[detailed balance with unit sticking on rev-vdW-DF2] MoO2Br2 adsorbed on Mo/Si-terminated tetragonal MoSi2(110) (remark: this method missed its lab check on binding energies): log10 of the desorption rate constant in s⁻¹ (200 °C) = -22.9, log10 of the desorption rate constant in s⁻¹ (300 °C) = -15.7, log10 of the desorption rate constant in s⁻¹ (400 °C) = -10.7
[LAK on r²SCAN geometries] In2O3 in the amorphous phase, O atom (bonded to 4 In; 2.70 Å from the defect) at interstitial H (charge -1; as H on metal; nearest metals In at 1.9 Å, In at 2.1 Å, In at 2.9 Å, In at 3.3 Å and In at 3.4 Å) (remark: such values missed their lab check; a learned potential made the glass; usually not the lowest form at this charge): quadrupole coupling C_Q of ¹⁷O = 1.54 MHz
[r2SCAN] substitutional K on the Hf site in amorphous Hf41Si11N48, arithmetic mean over sites (remark: not checked against measurements; a learned potential made the glass): substitution energy (against bulk K and bulk Hf) = 3.34 eV
[HSE06] wurtzite AlN (P63mc), Hf on Al's site next to O on N's site, charge -1, spin 1/2, about Cs symmetry, nucleus: Al with 4 N at 1.86 to 1.90 Å, 3.32 Å from the atom with the most spin, mean of 2 alike (remark: the isotropic part lacks core polarization): principal ²⁷Al hyperfine value (smallest in size) = 25.5 MHz, principal ²⁷Al hyperfine value (middle in size) = 25.8 MHz, principal ²⁷Al hyperfine value (largest in size) = 30.3 MHz
[r2SCAN] non-crystalline In-Ga oxide of metal composition In:Ga = 2:1, O atom (bonded to 3 In and 1 Ga; 3.69 Å from the defect) at an O vacancy holding one H (charge -1; as H on metal; the missing O was bonded to 1 In and 2 Ga; nearest metals In at 1.5 Å, Ga at 2.1 Å, Ga at 2.1 Å, In at 3.2 Å and Ga at 3.4 Å) (remark: not checked against measurements; a learned potential made the glass; the structure isn't a minimum in HSE06; it may ionize in a larger cell; metals trap two of the electrons, and in HSE06 such forms are almost never as stable as charge +1; without the cell's charged background, about 0.2 eV higher per unit of positive charge; with the core hole its sign may differ): initial-state O 1s binding-energy shift (relative to its element's mean in the defect-free film) = 0.26 eV, initial-state O 1s binding-energy shift (relative to the same atom without the defect) = -0.11 eV
[PBEsol] α-cristobalite SiO2(101) with a single-silanol density of 4.9 nm⁻², band of the Si-O stretch of OH bonded to Hf and Si (one mode per cell) at the reacting site after the step Hf-O-H* + ZnEt2 → Hf-O-ZnEt* + C2H6 (earlier: HfCl4 binds at O-H and loses Cl as HCl, then H2O replaces the grafted group's Cl with OH, releasing HCl (three times)), in-plane cell area of 1.6 nm² (remark: another conformer than in r2SCAN+rVV10; the product may have lower forms): mean length of the stretching bonds = 1.680 Å
[HSE06] monoclinic hafnium oxide, As substitutional on O, O site with CN = 3, charge q = +5, As off-site after optimization, akin to a close interstitial–vacancy pair: distance from As to O (the 4th nearest O among the neighbors of As and of its starting site) = 2.06 Å, stretching force constant between As and O (the 4th nearest O among the neighbors of As and of its starting site) = 0.3 eV/Å², distance from As to Hf (the nearest Hf among the neighbors of As and of its starting site) = 2.65 Å, stretching force constant between As and Hf (the nearest Hf among the neighbors of As and of its starting site) = 10.5 eV/Å², distance from As to Hf (the 2nd nearest Hf among the neighbors of As and of its starting site) = 3.12 Å, stretching force constant between As and Hf (the 2nd nearest Hf among the neighbors of As and of its starting site) = 4.6 eV/Å²
[r2SCAN] ZnO (P63mc), wurtzite structure, under a constant hydrostatic pressure of 4 GPa, in tension along [0001], other stresses relaxed, stress and strain counted from the hydrostatic state: true tensile stress (at 15% tensile strain) = 28.9 GPa, true tensile stress (at 17.5% tensile strain) = 33.3 GPa, true tensile stress (at 18.8% tensile strain) = 34.5 GPa, true tensile stress (at 20% tensile strain) = 34.8 GPa, true tensile stress (at 21.2% tensile strain) = 33.6 GPa, true tensile stress (at 22.5% tensile strain) = 10.4 GPa
[r2SCAN] non-crystalline Ga-Zn oxide of metal composition Ga:Zn = 1:5, O atom (bonded to 1 Ga and 2 Zn; 2.72 Å from the defect) at an O vacancy (charge 0; the missing O was bonded to 1 Ga and 3 Zn; nearest metals Zn at 1.4 Å, Zn at 1.8 Å, Zn at 1.9 Å, Ga at 3.0 Å and Zn at 3.4 Å) (remark: such values missed their lab check; a learned potential made the glass; includes a lasting rearrangement of the glass): quadrupole coupling C_Q of ¹⁷O = 3.19 MHz, field-gradient asymmetry η = 0.72
[r²SCAN+rVV10 on r²SCAN geometries] fluorinated α-Al2O3(0001), with 5.1 terminal F and 5.1 bridging F per nm², recoil ejection of AlF from the surface, kick along the outward normal to the group AlF as a whole with ligands that it shared with its neighbours, which has 5 Al-O and 2 F-Al bonds to the surface and whose Al lies 3.24 Å below the highest atom, 1.37 nm² cell at 0 K (remark: not checked against measurements): frozen-atom removal energy (to take neutral AlF far away with every atom frozen) = 14.73 eV
[harmonic transition-state theory on optB88-vdW//rev-vdW-DF2] reaction N2* → 2 N* on Si-terminated tetragonal WSi2(112) precovered with 14.5 Si per nm², in-plane cell area 1.24 nm² (remark: the same calculation in rev-vdW-DF2 missed its lab check on clean surfaces' barriers; the barrier may be far too high, as the path may not begin at the reactant's lowest pose; the search may have missed a lower arrangement of the layer): log10 of the backward rate constant in s⁻¹ (300 °C, per site at unit coverages) = -22.1, log10 of the reaction probability per collision from the gas (300 °C) = -8.8
[harmonic transition-state theory on RPBE//rev-vdW-DF2] the reaction Rh(cod)(Cp)* + O* → Rh(cyclo[CCHCHCHCH])(cod)* + OH* on Rh(111), cod: 1,5-cyclooctadiene (remark: an adsorbate's ring lies on the surface, and has nearly left its metal): log10 of the backward rate constant in s⁻¹ (300 °C, per site at unit coverages) = -3.2
[r2SCAN] non-crystalline In-Ga oxide of metal composition In:Ga = 1:2, O atom (bonded to 2 In and 2 Ga; 2.81 Å from the defect) at an O vacancy (charge 0; the missing O was bonded to 2 In and 1 Ga; nearest metals Ga at 1.5 Å, In at 1.8 Å, In at 2.3 Å, Ga at 3.4 Å and Ga at 3.4 Å) (remark: such values missed their lab check; a learned potential made the glass): quadrupole coupling C_Q of ¹⁷O = 5.37 MHz, field-gradient asymmetry η = 0.55
[HSE06 ΔSCF on r²SCAN+rVV10 geometries] clean β-Si3N4(10-10) surface, O atom (bonded to C, and to Si of the surface) of intact adsorbed acetic acid, coverage = 0.76/nm2 (remark: not checked against measurements; at best metastable, as a reacted form is lower; a bond of the surface opens): core-level O 1s binding-energy shift (relative to O bonded to C in gaseous AcOH) = -1.30 eV
[RPBE//rev-vdW-DF2] Ti(cyclo[CCHCHCHCH])* dissociation on Si/Ti-terminated Ti5Si3(0001) (yielding Ti* + cyclo[CCHCHCHCH]*) (remark: the program warned about an electronic state; the saddle has no imaginary mode on a rigid slab): activation barrier from the adsorbed reactant = 0.95 eV
[RPBE//rev-vdW-DF2] reaction MoO2(acac)2* → MoO2(acac)* + acac* on Mo(321) precovered with 9.0 NH per nm², 1.67 nm² cell, acac: acetylacetonate (remark: the layer rearranges into a higher form than its reference, and a lower one may exist; the barrier may be far too high, as the path may not begin at the reactant's lowest pose; the surface itself rearranges; the search may have missed a lower arrangement of the layer; only an estimate, as no saddle converged): activation barrier from the adsorbed reactant = 1.50 eV
[r2SCAN] Al7BN8 (Cm), As on N's site, an ordered alloy, on the 2a site with 1 B + 3 Al neighbours at a mean 1.83 Å (remark: this charge state isn't settled): distance from the As atom to its nearest neighbour, N (charge +6) = 1.85 Å, displacement of the As atom from the lattice site (charge +6) = 1.63 Å, distance from the As atom to its nearest neighbour, N (charge +2) = 2.04 Å, displacement of the As atom from the lattice site (charge +2) = 0.22 Å, distance from the As atom to its nearest neighbour, B (charge +1) = 2.00 Å, displacement of the As atom from the lattice site (charge +1) = 0.06 Å
[r²SCAN ΔSCF] monoclinic HfO2(010) between Mo(110) electrodes with 5.6 more O per nm², Mo atom (bonded to 1 O at 2.15 Å and 10 Mo at 2.56 to 3.19 Å; 2.2 Å from the defect's centre; in the electrode's outer plane) at an O vacancy (1.7 Å into the monoclinic HfO2(010) from the electrode's outer plane) in a stack (remark: atoms' shifts narrowly missed their lab check; one small model of the interface): core-level Mo 3d binding-energy shift (relative to the same atom without the defect) = -0.31 eV
[rev-vdW-DF2//r²SCAN+rVV10] bare bixbyite Y2O3(111), reaction Y(OCH3)2* + CH3OH(g) → Y(OCH3)3* + H* (on O) at a top Y atom (originally bonded to 5 O), 1.94 nm² cell (remark: not checked against measurements): reaction energy of the ligand's uptake = -1.70 eV
[HSE06] wurtzite ZnO with Sn on 2.08% of the cation sites and compensating vacancies on 2.08% of the cation sites, stress-free, one quasi-random Zn46SnO48 cell (remark: not checked against measurements): static permittivity perpendicular to c (at fixed strain) = 8.28, static permittivity along c (at fixed strain) = 9.40
[harmonic transition-state theory on r²SCAN+rVV10//rev-vdW-DF2] HCOOH* decomposition to COOH* and H* on the (0001) face of ruthenium carrying 2.5 acetylacetonate groups per square nanometer, 1.59 nm² cell, acac: acetylacetonate (remark: the same calculation in rev-vdW-DF2 missed its lab check on clean surfaces' barriers; any barrier to entering the layer is left out; the saddle is mainly another motion than the bond's breaking): log10 of the reaction probability per collision from the gas (300 °C, if the layer doesn't block it) = 0.0
[BEEF-vdW on rescaled rev-vdW-DF2 geometries] single Pd dopant replacing a host atom 2.2 Å under the Ta(110) surface (remark: the same calculation in rev-vdW-DF2 missed its lab check on pure metals): substitution energy (Pd taken from solid Pd, Ta returned to solid Ta) = -0.10 eV, segregation energy (from the like site 4.6 Å deep, negative if this site is favored) = 0.53 eV
[harmonic transition-state theory on optB88-vdW//rev-vdW-DF2] the reaction H2O* + O* → 2 OH* on Al/Co-terminated CoAl(110) precovered with 6.6 AlCl per nm², 0.91 nm² cell (remark: the same calculation in rev-vdW-DF2 missed its lab check on clean surfaces' barriers): log10 of the backward rate constant in s⁻¹ (300 °C, per site at unit coverages) = 9.0
[rev-vdW-DF2//r²SCAN+rVV10] bulk SnF4 (I4/mmm), etch reaction SnF4(s) + Hdmae(g) → SnF3(dmae)(g) + HF(g) (dmae = 2-dimethylaminoethoxide) (remark: only r2SCAN+rVV10 has a lab check's verdict): overall reaction energy per atom removed = 0.69 eV
[LAK on r²SCAN geometries] Ga-doped MgZnO2 (Pmc2₁) with 3.12% of the Zn sites replaced by Ga (6.6×10²⁰ cm⁻³), long-range-ordered alloy, regularly spaced neutral dopants, constrained to the pristine r2SCAN cell, no SO coupling (remark: not checked against measurements): Fermi level above the conduction band edge (undoped host with as many electrons in rigid bands) = 0.740 eV, density of states at the Fermi level (undoped host with as many electrons in rigid bands) = 1.6e+21 per eV per cm³
[r²SCAN+rVV10] Si (001) 2x1 (clean surface), reaction SiH3Cl(g) → SiH2Cl* + H* (dissociative adsorption) at facing atoms of two dimer rows (bare Si and bare Si), in-plane supercell area of 2.36 nm²: zero-point correction to the activation barrier (from the adsorbed state) = 0.00 eV, zero-point correction to the adsorption energy before reaction = 0.00 eV
[HSE06] 4H-silicon carbide (P6_3mc), vanadium substitutional on Si paired with a F substitutional on C, 4H polytype, charge -1, spin 3/2, on the hexagonal site of Si and the quasi-cubic site of C, about Cs symmetry, nucleus: Si with 4 C at 1.84 to 1.91 Å, 3.17 Å from the atom with the most spin, mean of 2 alike (remark: the isotropic part lacks core polarization): isotropic ²⁹Si hyperfine coupling a = -8.82 MHz, axial ²⁹Si hyperfine coupling b (A∥ = a + 2b) = -0.71 MHz
[HSE06 on r²SCAN+rVV10 geometries] Mg-W co-doped wurtzite AlN with 37.5% Mg and 12.5% W on the cation sites, fully relaxed, one Al24Mg18W6N48 SQS, lowest unconstrained polarization switching pathway found for 48 f.u. (remark: not checked against measurements; a structure has almost no gap, so the k-mesh may be too coarse): switching barrier = 41.8 meV per formula unit
[RPBE on r²SCAN geometries] amorphous W2N with one added Rh atom, relaxed from the largest voids, site-averaged (remark: the same calculation in r2SCAN missed its lab check; a learned potential made the glass; the glass settled further at some sites; an estimate, as the glass settled further at some sites; single hops understate the barrier to diffusion): solution energy at the easiest hop's saddle (against bulk Rh) = 1.70 eV
[r2SCAN] 2H-molybdenum disulfide (P6_3/mmc), F–C complex (F_S–C_S), 2H polytype, at the measured lattice, charge -1, Cs symmetry, local vibrational mode: the 4th highest of 4, in a phonon gap: share of the mode's kinetic energy (on the defect's F) = 0.21, share of the mode's kinetic energy (on a Mo 1.99 Å from the defect's C, the higher in share of 2 such) = 0.18, share of the mode's kinetic energy (on a Mo 1.99 Å from the defect's C, the lower in share of 2 such) = 0.17, share of the mode's kinetic energy (on a Mo 1.94 Å from the defect's C) = 0.13, share of the mode's kinetic energy (on the defect's C) = 0.03, angle of the motion from the c axis (for the defect's F) = 89 degrees
[RPBE] interphase-boundary diffusion of F along coincidence-matched Rh(111)/N-terminated WC-prototype TaN(0001), 16:13 lattice match, 13.9° rotation, strains of 1.5% and 1.5% in TaN (remark: the same calculation in r2SCAN missed its lab check; an idealized interface; some host atoms leave their sites in the lowest form; the defect probably lies lower away from the interface): activation energy in the easiest direction minus the bulk's = -0.62 eV, activation energy in the easiest direction minus the bulk's, plus the segregation energy = -2.65 eV
[r2SCAN] InP (indium phosphide), Si–Be complex (Si_In–Be_In), charge 0, Cs symmetry, local vibrational mode: the 11th highest of 12 found about its light atoms, in a phonon gap (remark: further local modes may be missing; the cell may be too small): share of the mode's kinetic energy (on the defect's Si) = 0.28, share of the mode's kinetic energy (on a P 2.32 Å from the defect's Si, the higher in share of 2 such) = 0.22, share of the mode's kinetic energy (on a P 2.34 Å from the defect's Si) = 0.12, share of the mode's kinetic energy (on a P 2.33 Å from the defect's Si) = 0.05, share of the mode's kinetic energy (on a P 2.32 Å from the defect's Si, the lower in share of 2 such) = 0.04, angle of the motion from a ⟨110⟩ direction (for the defect's Si) = 26 degrees